First-principles data

Q: What does r2SCAN+rVV10 give for a freestanding (201)-oriented antipolar Pbca HfO2 thin film with a thickness of 7 cation layers (pristine surface, indexed using lattice parameters 10.0, 5.2 and 5.0 Å) (remark: not checked against measurements)?
A: The ECoN in cation layer 1 from the surface (mean of both sides) is 4.8, the ECoN in cation layer 2 from the surface (mean of both sides) is 6.5, the ECoN in cation layer 3 from the surface (mean of both sides) is 6.9 and the ECoN in cation layer 4 from the surface (mean of both sides) is 6.9.

Q: What does r2SCAN+rVV10 give for a free-standing (111) film of 5 cation layers cut from polar orthorhombic (Pca21) Hf0.5Zr0.5O2 (polar axis c, Hf and Zr in alternate planes, at -3% biaxial strain, bare, faces named by its polarization as cut) (remark: not checked against measurements; the film left that phase as it relaxed, and what it became depends on the search)?
A: The ECN of cation layer 1 from the P+ surface is 6.5, the ECN of cation layer 2 from the P+ surface is 7.1, the ECN of cation layer 3 from the P+ surface is 6.9, the ECN of cation layer 4 from the P+ surface is 6.9 and the ECN of cation layer 5 from the P+ surface is 6.2.